Simulation summary

scandium borate in #63 by DFT-r2SCAN -> net magnetic moment 0.00 μB per atom
thorium germanide Th3Ge2 in #127 by DFT-r2SCAN -> net magnetic moment 0.00 μB per atom
Sr3Rh in C2/m by vdW-DF-cx -> net magnetic moment 0.00 μB per atom
Ti2SiN in #194 by DFT-r2SCAN -> net magnetic moment 0.00 μB per atom
Ag2Mg7Cd4I18Br6 in P312 by r²SCAN+rVV10 -> net magnetic moment 0.00 μB per atom
BeWO4 in I41/a by r²SCAN+U -> net magnetic moment 0.00 μB per atom
Li5B6C6 in #162 by DFT-r2SCAN -> net magnetic moment 0.00 μB per atom
yttrium indium nitride Y3InN2 in #194 by DFT-r2SCAN -> net magnetic moment 0.00 μB per atom
NbNiTe5 in Cmcm by r²SCAN+rVV10 -> net magnetic moment 0.00 μB per atom
Ti2AsS in #187 by DFT-r2SCAN -> net magnetic moment 0.21 μB per atom
silver mercury tin sulfide Ag2HgSnS4 in #31 by HSE06+D3 -> net magnetic moment 0.00 μB per atom
GaGe2Si4As in #82 by DFT-r2SCAN -> net magnetic moment 0.00 μB per atom
LiLa2O2(AsO4) in #13 by DFT-r2SCAN -> net magnetic moment 0.00 μB per atom
Sc3SbTe2 in #71 by r²SCAN+rVV10 -> net magnetic moment 0.00 μB per atom
NaBaH2F in #62 by DFT-r2SCAN -> net magnetic moment 0.00 μB per atom
K3Cu2MgF9 in P4/nbm by DFT-r2SCAN -> net magnetic moment 0.00 μB per atom
tantalum arsenide Ta9As in #63 by r²SCAN+rVV10 -> net magnetic moment 0.00 μB per atom
Li2Ge2TeSe2 in R-3m by r²SCAN+rVV10 -> net magnetic moment 0.00 μB per atom
CuAs2Te2 in R-3m by rev-vdW-DF2 -> net magnetic moment 0.00 μB per atom
barium oxide Ba8O7 in #225 by DFT (LDA) (remark: the magnetic order is undecided) -> net magnetic moment 0.08 μB per atom
Bi2SbAs in #160 by r²SCAN+rVV10 -> net magnetic moment 0.00 μB per atom
MgAuZn2 in F-43m by DFT-r2SCAN -> net magnetic moment 0.00 μB per atom
MoSiP2S in #156 by r²SCAN+rVV10 -> net magnetic moment 0.00 μB per atom
Cu4Se3S in P63/mmc by r²SCAN+rVV10 -> net magnetic moment 0.00 μB per atom